Simulation summary

1. trigonal Cd₆S₃SeTe₂ [P3m1]: MGGAC m_e* 0.18 m0
2. tetragonal Ca₂Ir₂GaSi [P4mm]: WC formation energy per atom -0.71 eV per atom
3. MoOBr2I2 [C2/m]: rVV10 wavenumber of the lowest-lying optical phonon at the Brillouin zone centre (negative if imaginary) -57.12 cm-1
4. δ-Pd₂Al₃, under 4.5 GPa pressure: DFT (LDA) density of electronic states g(E) within roughly 0.2 eV on either side of the Fermi level 0.221 states/eV per atom
5. monoclinic Y₄Si₃GeO₁₄ [Pm]: DFT (r2SCAN) wavenumber of the lowest-lying optical phonon at the Brillouin zone centre (negative if imaginary) 105.7 cm-1, average high-frequency dielectric constant 3.164, directionally averaged long-wavelength refractive index 1.779
6. monoclinic Ba₄Tl₃InBi₃As [Cm]: MACE-MPA-0+D3(BJ) (machine-learned potential) polycrystalline shear wave velocity 1.483 km s⁻¹, Debye temperature (elastic) 147.0 K
7. orthorhombic GeSn₂SiO₈ [Cmm2]: DFT (r2SCAN) crystal density 6.285 g/cc, average nearest-neighbor distance ⟨d_NN⟩ 1.870 Å, lattice parameter a 6.393 Å, b 6.411 Å, cell parameter along the c axis 6.010 Å, mean bond length between the Ge site and its 6 nearest neighbours 1.914 Å
8. orthorhombic Ta₂NbMoP₄ [Pmm2]: DFT-PBEsol (remark: without LO-TO splitting) highest-frequency Γ mode without LO–TO splitting 411 cm-1
9. monoclinic HfPtS₂Se₂ [Cm]: rev-vdW-DF2 formation energy per atom -0.92 eV per atom
10. tetragonal TiVNi₂Si₄ [P4/mmm]: hybrid DFT (HSE06) calculated electronic band gap 0.00 eV
11. orthorhombic BaMgAg₂Au [Imm2]: DFT-PBEsol bulk modulus B 54 GPa
12. tetragonal Au₂AgGa [P4/mmm], in the unit cell of Pd₂AgGa: DFT-PBEsol e-ph resistivity at 300 K (I ∥ ab) 5.329 uOhm cm, c-axis electron-phonon resistivity at 300 K 6.195 uOhm cm, dimensionless electron–phonon coupling λ_el-ph 0.346, conduction-electron mean free path at 300 K 15.90 nm
13. elpasolite Cs₂NaYCl₆: DFT (r2SCAN) calculated lowest direct band-gap energy E_dir 5.653 eV
14. orthorhombic Si₂Ge₃C [Imm2], under 5 GPa pressure: DFT-PBEsol density of electronic states g(E) within roughly 0.2 eV on either side of the Fermi level 0.053 states/eV per atom
15. ScAl2GaN4 [Pmm2]: PET-MAD-S 1.6 (machine-learned potential) G_Hill 92.37 GPa, VRH Young's modulus 237.3 GPa, ν_VRH 0.284, longitudinal acoustic velocity (polycrystalline average) 8.735 km s⁻¹, polycrystalline shear wave velocity 4.795 km s⁻¹, Debye temperature (elastic) 702.9 K
16. MgHgO2 [R-3m]: HSEsol m_e* 0.40 m0
17. tetragonal RuRh₂In₂Ga [I4/mmm]: DFT (r2SCAN) crystal density 10.84 g/cc, average nearest-neighbor distance ⟨d_NN⟩ 2.696 Å, lattice parameter a 4.447 Å, cell parameter along the c axis 18.78 Å, average distance from Ga to its 8 nearest neighbors 2.703 Å, average distance from In to its 8 nearest neighbors 2.728 Å
18. RuW2N3 [Cm]: DFT-PBEsol density of electronic states g(E) within roughly 0.2 eV on either side of the Fermi level 0.291 states/eV per atom, G_Hill 142.2 GPa, VRH Young's modulus 371.2 GPa, ħω_p (directional average) 3.286 eV, bulk resistivity × MFP, directional mean 19.09 10⁻¹⁶ Ω m², ν_VRH 0.305
19. YAgS2 [P-421m]: SCAN+rVV10 average volume per atom 21.6 A^3/atom
20. orthorhombic Ag₂ZnSiSe₃S [Pmn2₁]: rev-vdW-DF2 (remark: doubtful: it includes the strain energy of another functional's geometry) formation energy per atom -0.39 eV per atom
21. rhombohedral TaWMoAs₃ [R3]: LAK density of electronic states g(E) within roughly 0.2 eV on either side of the Fermi level 0.585 states/eV per atom
22. hexagonal LiZrNO [P6̄m2]: DFT-PBEsol (remark: doubtful: two programs disagree under PBEsol) mean phonon thermal conductivity κ_ph at a temperature of 300 K 26.16 W/(m·K), in-plane (⊥ c) lattice thermal conductivity at 300 K 20.12 W/(m·K), κ_L,c(300 K) 38.23 W/(m·K), directionally averaged lattice thermal conductivity at 300 K without isotope scattering 26.78 W/(m·K)
23. tetragonal Na₂Rb₂SSe [P4mm]: hybrid DFT (HSE06) crystal density 2.718 g/cc, average nearest-neighbor distance ⟨d_NN⟩ 2.876 Å, lattice parameter a 4.956 Å, cell parameter along the c axis 8.156 Å, mean bond length between the Rb site and its 4 nearest neighbours 3.285 Å
24. ZnSiN2 [R3m], at 6 GPa: GW (G0W0 from r2SCAN) calculated lowest direct band-gap energy E_dir 2.397 eV
25. rhombohedral Mo₃As₂P [R32]: PET-OMAD-S (machine-learned potential) bulk modulus B 195 GPa
26. tetragonal Pt₄NiPd₃Si₄ [I4̄2m]: hybrid DFT (HSE06) density of electronic states g(E) within roughly 0.4 eV on either side of the Fermi level 0.097 states/eV per atom
27. MgHgS2 [P3m1], +0.75% uniaxial strain along [1-100]: hybrid DFT (HSE06) avg. transverse strain ε_T -0.267 %
28. rhombohedral Ba₂CoGa [R3m], +1% [112̄0] uniaxial strain: DFT-PBEsol (remark: doubtful) average Fermi velocity 2.077 10⁵ m/s
29. Ti2MnVPt4 [Cmmm]: PBEsol+DMFT long-time d-shell moment in the paramagnet (maximum over sites) 3.512 Bohr magnetons, largest instantaneous d-shell magnetic moment 3.675 Bohr magnetons
30. cubic Zr₆InSi [Pm3̄]: DFT-PBEsol (remark: doubtful) dimensionless electron–phonon coupling λ_el-ph 1.008, conduction-electron mean free path at 300 K 1.262 nm
31. CaMgYWO6 [Cm]: r2SCAN+D3(BJ) density of electronic states g(E) within roughly 0.2 eV on either side of the Fermi level 0.432 states/eV per atom
32. WMoAl2 [Pm], on the lattice of WMoNi2: HSEsol (remark: doubtful) average Fermi velocity 5.896 10⁵ m/s